DFT results

Calculations on cubic Cs2LiSb (F-43m) with evGW0@r2SCAN yield a theoretical band gap of 1.83 eV.